DFT results

4H-SiC in P6<sub>3</sub>mc, complex formed by a substitutional chlorine impurity at the carbon site and a substitutional beryllium impurity at the silicon site, 4H polytype, charge 0, spin 1/2, on the hexagonal site of C and the quasi-cubic site of Si, about C1 symmetry, nucleus: C with 4 Si at 1.83 to 1.90 Å, 1.83 Å from the atom with the most spin, the higher in isotropic coupling's size of 2 such / HSE06 / isotropic ¹³C hyperfine coupling a: 25.9 MHz / axial ¹³C hyperfine coupling b (A∥ = a + 2b): 2.14 MHz / net spin on the atom (in its Voronoi cell): 0.032 electrons / net s spin on the atom (in its PAW sphere): 0.003 electrons / net p spin on the atom (in its PAW sphere): 0.005 electrons
cubic diamond (C), magnesium–vacancy pair, charge +1, spin 3/2, about C2h symmetry, nucleus: C with 3 C at 1.49 to 1.51 Å and 1 Mg at 2.10 Å, with the most spin, mean of 2 alike / r²SCAN on HSE06 geometries (remark: a state with opposed spins is lower; the ground state is unsure; in a test radical the isotropic part was over 25% off the all-electron value) / isotropic ¹³C hyperfine coupling a: 52.8 MHz / axial ¹³C hyperfine coupling b (A∥ = a + 2b): 19.5 MHz